Task: estimate the HSE06+SOC result for RuFeTe4 (P2/m, #10).
Answer: Seebeck coefficient S (undoped, DOS scattering, 600 K) 716 μV K⁻¹ and Seebeck coefficient S (undoped, DOS scattering, 900 K) 504 μV K⁻¹

Q: What does HSE06+SOC give for rhombohedral Sb$_4$Se$_3$ (#166)?
A: The Seebeck coefficient S (undoped, DOS scattering, 300 K) is 3 μV K⁻¹, the Seebeck coefficient S (undoped, DOS scattering, 600 K) is -10 μV K⁻¹ and the Seebeck coefficient S (undoped, DOS scattering, 900 K) is -5 μV K⁻¹.

Task: estimate the HSE06+SOC result for triclinic Nb$_2$S$_9$ (#2).
Answer: Seebeck coefficient S (undoped, DOS scattering, 900 K) -258 μV K⁻¹

Task: estimate the r2SCAN+SOC result for low-temperature covellite (copper(II) sulphide) (remark: The undoped crystal's own electrons and holes change the coefficient by 10 μV/K or more up to 10²¹ per cm³ at 300 K, up to 10²¹ at 600 K and up to 10²¹ at 900 K, and the second set's often at heavier doping and lower temperature too. Those values hang on the overlap, and on giving electrons and holes the same relaxation time. r2SCAN can close a real gap. HSE06 gives these bands no gap).
Answer: Seebeck coefficient S (undoped, DOS scattering, 600 K) 3 μV K⁻¹

Q: What does r2SCAN+SOC give for AgPSe (Pnma) (remark: The undoped crystal's own electrons and holes change the coefficient by 10 μV/K or more up to 10²⁰ per cm³ at 300 K, up to 10²⁰ at 600 K and up to 10²¹ at 900 K, and the second set's often at heavier doping and lower temperature too. Those values, of which some even have their sign reversed, hang on the overlap, and on giving electrons and holes the same relaxation time. r2SCAN can close a real gap)?
A: The Seebeck coefficient S (undoped, DOS scattering, 300 K) is 2 μV K⁻¹.

Q: What does r2SCAN+SOC give for monoclinic Y$_3$NTe$_3$ (#14)?
A: The Seebeck coefficient S (undoped, DOS scattering, 600 K) is 1029 μV K⁻¹.

Task: estimate the HSE06+SOC result for monoclinic GeIr$_2$Se$_5$ (#10).
Answer: Seebeck coefficient S (undoped, DOS scattering, 600 K) -847 μV K⁻¹

Q: What does HSE06+SOC give for monoclinic nickel diphosphide?
A: The Seebeck coefficient S (undoped, DOS scattering, 600 K) is -556 μV K⁻¹ and the Seebeck coefficient S (undoped, DOS scattering, 900 K) is -445 μV K⁻¹.

Task: estimate the HSE06+SOC result for tetragonal AuKSe$_2$ (#127).
Answer: Seebeck coefficient S (undoped, DOS scattering, 900 K) -240 μV K⁻¹

Q: What does r2SCAN+SOC give for orthorhombic MgBa$_4$Si$_2$N$_6$ (#70)?
A: The Seebeck coefficient S (undoped, DOS scattering, 900 K) is -1007 μV K⁻¹.

Task: estimate the r2SCAN+SOC result for trigonal As$_2$Se$_3$ (diarsenic triselenide) (#164) (remark: The undoped crystal's own electrons and holes change the coefficient by 10 μV/K or more up to 10¹⁸ per cm³ at 600 K and up to 10¹⁹ at 900 K, and the second set's often at heavier doping and lower temperature too. Those values, of which some even have their sign reversed, hang on the gap, and on giving electrons and holes the same relaxation time. r2SCAN usually makes a gap too narrow. HSE06 gives these bands a gap of 0.83 eV).
Answer: Seebeck coefficient S (undoped, DOS scattering, 300 K) -975 μV K⁻¹

Task: estimate the HSE06+SOC result for cubic AlCoFeTi (#216).
Answer: Seebeck coefficient S (undoped, DOS scattering, 900 K) 708 μV K⁻¹

Task: estimate the HSE06+SOC result for tetragonal Nb$_2$CuSrO$_6$F (#119).
Answer: Seebeck coefficient S (undoped, DOS scattering, 600 K) -1123 μV K⁻¹

Task: estimate the r2SCAN+SOC result for CuSnSbSe3 (P21/m) (remark: The undoped crystal's own electrons and holes change the coefficient by 10 μV/K or more up to 10¹⁹ per cm³ at 600 K and up to 10²⁰ at 900 K, and the second set's often at heavier doping and lower temperature too. Those values, of which some even have their sign reversed, hang on the gap, and on giving electrons and holes the same relaxation time. r2SCAN usually makes a gap too narrow. HSE06 gives these bands a gap of 0.66 eV).
Answer: Seebeck coefficient S (undoped, DOS scattering, 300 K) 66 μV K⁻¹, Seebeck coefficient S (undoped, DOS scattering, 600 K) 92 μV K⁻¹ and Seebeck coefficient S (undoped, DOS scattering, 900 K) 60 μV K⁻¹

Q: What does r2SCAN+SOC give for rhombohedral Ag$_6$SrF$_8$ (#148) (remark: The undoped crystal's own electrons and holes change the coefficient by 10 μV/K or more up to 10¹⁸ per cm³ at 600 K and up to 10¹⁹ at 900 K, and the second set's often at heavier doping and lower temperature too. Those values, of which some even have their sign reversed, hang on the gap, and on giving electrons and holes the same relaxation time. r2SCAN usually makes a gap too narrow. HSE06 gives these bands a gap of 2.39 eV; The holes are so heavy that they may hop rather than move in bands, which the calculation assumes)?
A: The Seebeck coefficient S (undoped, DOS scattering, 600 K) is -889 μV K⁻¹.

Task: estimate the r2SCAN+SOC result for hexagonal AuBaSb (#194) (remark: The undoped crystal's own electrons and holes change the coefficient by 10 μV/K or more up to 10²⁰ per cm³ at 300 K, up to 10²⁰ at 600 K and up to 10²⁰ at 900 K, and the second set's often at heavier doping and lower temperature too. Those values, of which some even have their sign reversed, hang on the overlap, and on giving electrons and holes the same relaxation time. r2SCAN can close a real gap).
Answer: Seebeck coefficient S (undoped, DOS scattering, 300 K) -6 μV K⁻¹, Seebeck coefficient S (undoped, DOS scattering, 600 K) -2 μV K⁻¹ and Seebeck coefficient S (undoped, DOS scattering, 900 K) 4 μV K⁻¹

Task: estimate the HSE06+SOC result for rhombohedral InYSe$_2$ (#166).
Answer: Seebeck coefficient S (undoped, DOS scattering, 600 K) 931 μV K⁻¹ and Seebeck coefficient S (undoped, DOS scattering, 900 K) 614 μV K⁻¹

Task: estimate the HSE06+SOC result for Heusler InAg$_2$Li.
Answer: Seebeck coefficient S (undoped, DOS scattering, 300 K) -1 μV K⁻¹, Seebeck coefficient S (undoped, DOS scattering, 600 K) -2 μV K⁻¹ and Seebeck coefficient S (undoped, DOS scattering, 900 K) -3 μV K⁻¹

Q: What does r2SCAN+SOC give for hexagonal Al$_3$BC (#194) (remark: The undoped crystal's own electrons and holes change the coefficient by 10 μV/K or more up to 10¹⁸ per cm³ at 600 K and up to 10¹⁹ at 900 K, and the second set's often at heavier doping and lower temperature too. Those values hang on the gap, and on giving electrons and holes the same relaxation time. r2SCAN usually makes a gap too narrow. HSE06 gives these bands a gap of 0.99 eV)?
A: The Seebeck coefficient S (undoped, DOS scattering, 300 K) is -895 μV K⁻¹.

Task: estimate the r2SCAN+SOC result for tetragonal ordered BeTe$_{0.75}$Se$_{0.25}$ (#115).
Answer: Seebeck coefficient S (undoped, DOS scattering, 900 K) -57 μV K⁻¹

Q: What does r2SCAN+SOC give for tetradymite-type Sb$_2$Te$_2$Se (remark: The undoped crystal's own electrons and holes change the coefficient by 10 μV/K or more up to 10¹⁸ per cm³ at 300 K, up to 10¹⁹ at 600 K and up to 10²⁰ at 900 K, and the second set's often at heavier doping and lower temperature too. Those values hang on the gap, and on giving electrons and holes the same relaxation time. r2SCAN usually makes a gap too narrow. HSE06 gives these bands a gap of 0.03 eV)?
A: The Seebeck coefficient S (undoped, DOS scattering, 300 K) is -12 μV K⁻¹ and the Seebeck coefficient S (undoped, DOS scattering, 600 K) is -20 μV K⁻¹.

Task: estimate the HSE06+SOC result for Ti2Pt2InSb (I-42d).
Answer: Seebeck coefficient S (undoped, DOS scattering, 600 K) -68 μV K⁻¹ and Seebeck coefficient S (undoped, DOS scattering, 900 K) -62 μV K⁻¹

Q: What does HSE06+SOC give for tetragonal BiBa$_4$PO (#107)?
A: The Seebeck coefficient S (undoped, DOS scattering, 300 K) is -216 μV K⁻¹.

Task: estimate the HSE06+SOC result for orthorhombic PtAgAsS$_2$ (#36).
Answer: Seebeck coefficient S (undoped, DOS scattering, 300 K) -389 μV K⁻¹

Task: estimate the r2SCAN+SOC result for rhombohedral As$_2$Te$_2$S (#166) (remark: The undoped crystal's own electrons and holes change the coefficient by 10 μV/K or more up to 10¹⁸ per cm³ at 600 K and up to 10¹⁹ at 900 K, and the second set's often at heavier doping and lower temperature too. Those values hang on the gap, and on giving electrons and holes the same relaxation time. r2SCAN usually makes a gap too narrow. HSE06 gives these bands a gap of 0.81 eV).
Answer: Seebeck coefficient S (undoped, DOS scattering, 300 K) -956 μV K⁻¹

Task: estimate the r2SCAN+SOC result for tetragonal TaO$_2$ (tantalum(IV) oxide) (#88) (remark: The undoped crystal's own electrons and holes change the coefficient by 10 μV/K or more up to 10¹⁹ per cm³ at 600 K and up to 10²⁰ at 900 K, and the second set's often at heavier doping and lower temperature too. Those values, of which some even have their sign reversed, hang on the gap, and on giving electrons and holes the same relaxation time. r2SCAN usually makes a gap too narrow. HSE06 gives these bands a gap of 1.32 eV; The holes are so heavy that they may hop rather than move in bands, which the calculation assumes).
Answer: Seebeck coefficient S (undoped, DOS scattering, 300 K) -348 μV K⁻¹

Task: estimate the r2SCAN+SOC result for hexagonal K$_3$As (tripotassium arsenide) (#194) (remark: The undoped crystal's own electrons and holes change the coefficient by 10 μV/K or more up to 10¹⁹ per cm³ at 600 K and up to 10²⁰ at 900 K, and the second set's often at heavier doping and lower temperature too. Those values, of which some even have their sign reversed, hang on the gap, and on giving electrons and holes the same relaxation time. r2SCAN usually makes a gap too narrow. HSE06 gives these bands a gap of 0.71 eV; The holes are so heavy that they may hop rather than move in bands, which the calculation assumes).
Answer: Seebeck coefficient S (undoped, DOS scattering, 300 K) -768 μV K⁻¹

Task: estimate the HSE06+SOC result for W2Se3S (P-6m2).
Answer: Seebeck coefficient S (undoped, DOS scattering, 600 K) -502 μV K⁻¹ and Seebeck coefficient S (undoped, DOS scattering, 900 K) -372 μV K⁻¹

Q: What does HSE06+SOC give for Sr2AuP (P21/m)?
A: The Seebeck coefficient S (undoped, DOS scattering, 600 K) is -874 μV K⁻¹ and the Seebeck coefficient S (undoped, DOS scattering, 900 K) is -609 μV K⁻¹.

Q: What does r2SCAN+SOC give for K2PtAs2 (Cmcm) (remark: The undoped crystal's own electrons and holes change the coefficient by 10 μV/K or more up to 10¹⁸ per cm³ at 300 K, up to 10²⁰ at 600 K and up to 10²⁰ at 900 K, and the second set's often at heavier doping and lower temperature too. Those values, of which some even have their sign reversed, hang on the gap, and on giving electrons and holes the same relaxation time. r2SCAN usually makes a gap too narrow)?
A: The Seebeck coefficient S (undoped, DOS scattering, 300 K) is 246 μV K⁻¹ and the Seebeck coefficient S (undoped, DOS scattering, 600 K) is 200 μV K⁻¹.

Q: What does HSE06+SOC give for ReP3 (Pnma)?
A: The Seebeck coefficient S (undoped, DOS scattering, 300 K) is 257 μV K⁻¹, the Seebeck coefficient S (undoped, DOS scattering, 600 K) is 116 μV K⁻¹ and the Seebeck coefficient S (undoped, DOS scattering, 900 K) is 80 μV K⁻¹.

Task: estimate the r2SCAN+SOC result for tetragonal Cu$_2$Y$_2$O$_2$SeS (#99).
Answer: Seebeck coefficient S (undoped, DOS scattering, 900 K) -1001 μV K⁻¹